formula, case, functional, remark, activation barrier (from the adsorbed state) [eV], transition-state energy (relative to the separated reactants) [eV], reverse barrier (from the adsorbed products) [eV], "overall barrier (largest rise from any state to a later one, desorption included) [eV]"
hydroxylated α-cristobalite SiO2(101) with 4.9 single silanols per nm², "reaction OH* + aniline → NHPh* + H2O (surface group's replacement), slab model with a 1.63 nm² lateral cell", rev-vdW-DF2//r²SCAN+rVV10, not checked against measurements, 1.75, 1.00, 1.01, 1.75
hydrogen-passivated silicon (001) 2×1 surface at −1.5% strain parallel to the surface, "reaction SiH4(g) + H* → SiH3* + H2(g) (exchange with a surface group; the molecule's Si atom gives one of its own H atoms to the leaving group, and takes the surface's) at a surface Si atom, slab model with a 2.29 nm² lateral cell", HSE06-D3(BJ)//r²SCAN+rVV10, not checked against measurements, 2.45, 2.17, 2.50, 2.45